Calculated properties

* orthorhombic Sm$_{2}$Rh$_{3}$Ge$_{5}$ in Ibam: DFT-r2SCAN mean Bader basin volume V$_{Bader}$ of Sm 18.2 Å^3, mean Bader basin volume V$_{Bader}$ of Rh 19.4 Å^3, mean Bader basin volume V$_{Bader}$ of Ge 17.2 Å^3
* orthorhombic Hf$_{2}$Rh$_{5}$Au in Pbam: DFT-r2SCAN PDOS(E$_{F}$) of hafnium 5d orbitals per eV per atom of Hf 0.30, PDOS(E$_{F}$) of rhodium 4d orbitals per eV per atom of Rh 0.80, PDOS(E$_{F}$) of gold 5d orbitals per eV per atom of Au 0.20
* cubic Ti$_{2}$VMo in Fm$\bar{3}$m: DFT-r2SCAN real part of the dielectric function at 633 nm 1.3, imaginary relative permittivity (2nk) at 633 nm 20
* cubic TaNbWMo in F$\bar{4}$3m: DFT-r2SCAN minimum niobium–tungsten bond distance d$_{min}$ 2.79 Å, minimum tantalum–molybdenum bond distance d$_{min}$ 2.79 Å
* monoclinic Cs$_{2}$Zn$_{2}$PuTe$_{4}$ in C2/m: r²SCAN+rVV10 J$_{s}$ 0.20 T, DOS spin polarization at E$_{F}$ 73 %
* UBr₃Cl in C2/m: r²SCAN+rVV10 volume 33.0 Å³/atom
* monoclinic KFe$_{2}$(HSeO$_{3}$)(SeO$_{3}$)$_{3}$ in P2: r²SCAN+U shifted to the HSE06 gap threshold energy for direct absorption of 1 per micrometer 3.50 eV, calculated optical absorption onset relative to E$_{g}$ 0.06 eV, threshold energy for direct absorption of 10 per micrometer 3.82 eV, α$_{dir}$(589 nm) 0.00 per μm, ideal solar cell efficiency for a 0.5 μm thick absorber with direct absorption only 1.3 %
* tetragonal Sr$_{2}$HfGeO$_{6}$ in P4/mmm: DFT-r2SCAN enthalpy of formation -3.02 eV/atom